1. tripotassium orthovanadate (I-42m): HSE calculated band gap 5.19 eV